| Compound | Symmetry | Theory | ΔH<sub>f</sub> [eV/atom] |
|---|---|---|---|
| ordered AlTe<sub>0.5</sub>Se<sub>0.5</sub> | P3m1, trigonal | r²SCAN+rVV10 | -0.59 |
| VCsCl<sub>6</sub> | R-3m, rhombohedral | DFT-r2SCAN | -1.50 |